| Crystal | Symmetry | Functional | Bulk modulus [GPa] |
|---|---|---|---|
| BaCa₂Ti₂O₇ | I4/mmm | r²SCAN | 160 |
| Li₄Pr₃Sn₄ | Immm | r²SCAN | 51 |
| ScTi₄N₆ | Cmcm | r²SCAN | 245 |
| LiNi₃Ga₄ | Im-3m | r²SCAN | 142 |
| Hg2OS | I-42d | r²SCAN | 74 |
| PtSiSb | Pbca | r²SCAN | 135 |
| ScNiCu | Imma | r²SCAN | 137 |
| YZrGe | P4/nmm | r2SCAN+rVV10 | 89 |
| Tm₂Rh₃Ge₅ | C2/c | r²SCAN | 140 |
| TlAgTe₂ | P4/nmm | r²SCAN | 30 |
| CaTh₃₁ | Pm-3m | GGA-PBEsol | 59 |
| Sr24FeIr7O48 | P-1 | r²SCAN | 104 |